DFT results

Crystal	Symmetry	System	Theory	Bader charge of P [e]	Bader volume of P [Å³]
titanium carbide (TiC)	Fm-3m, No. 225	phosphorus trapped by the carbon vacancy, P coordinated by 6 Ti	r2SCAN	-1.26	16.3